When the reaction Ir(MeCp)* → Ir(cyclo[C(CH2)CHCHCHCH])* + H* on Ir(100) is calculated with harmonic transition-state theory on rev-vdW-DF2 (remark: this method missed its lab check on barriers; the barrier may be too low, as DFT didn't follow the whole path), the log10(k_f/s⁻¹) at 200 °C is 6.7, the log10(k_f/s⁻¹) at 300 °C is 7.5 and the log10(k_f/s⁻¹) at 400 °C is 8.0.

We ran harmonic transition-state theory on optB88-vdW//rev-vdW-DF2 on SiCl2F2* → SiClF2* + Cl* on the Si-terminated Mo5Si3(110) surface (remark: the same calculation in rev-vdW-DF2 missed its lab check on barriers) and found that its log10(k_f/s⁻¹) at 200 °C is 6.3, its log10(k_f/s⁻¹) at 300 °C is 7.3, its log10(k_f/s⁻¹) at 400 °C is 8.0, its log10 of the reverse rate constant in s⁻¹ at 300 °C, per site at unit coverages is -4.0 and its common logarithm of the reaction probability per molecule striking the surface from the gas at 300 °C is -5.3.